RPBE//rev-vdW-DF2 predicts that the reaction IrH(CO)4* + O* → IrH(CO)3* + CO2* on Ir(111) precovered with 7.4 O per nm² (1.61 nm² cell) (remark: an adsorbed state may be short-lived; the barrier may be too low, as DFT didn't follow the whole path; DFT didn't follow the whole path; an earlier saddle may be higher) has an activation barrier from reactants adsorbed at infinite separation of 0.79 eV.
optB88-vdW//rev-vdW-DF2 gives the reaction Ru(cymene)(chd)* + O* → Ru(cymene)* + cyclo[CH(O)CH2CH2CHCHCH]* on Ru(0001) precovered with 7.5 O per nm² (1.59 nm² cell, chd: 1,3-cyclohexadiene, cymene: p-cymene) (remark: the same calculation in rev-vdW-DF2 missed its lab check on clean surfaces' barriers; includes a transfer of charge that depends on the cell, and is probably overstated; the path may rise further; only an estimate, as no saddle converged) an activation barrier from reactants adsorbed at infinite separation of 1.43 eV.
optB88-vdW//rev-vdW-DF2 gives acac_ad + CH3CH2OH_ad → Hacac_ad + CH3CH2O_ad on the (111) surface of Pt (Hacac: acetylacetone (enol), acac: acetylacetonate) (remark: the same calculation in rev-vdW-DF2 missed its lab check; the top lies below the separated reactants or products) an activation barrier from reactants adsorbed at infinite separation of 0.17 eV.
rev-vdW-DF2 gives the reaction Ti(CH3)2Cp2* + H* → Ti(CH3)2(Cp)* + CpH* on N/Ti-terminated TiN(100) (remark: this method missed its lab check; only an estimate, as no saddle converged) an activation barrier from reactants adsorbed at infinite separation of 1.68 eV.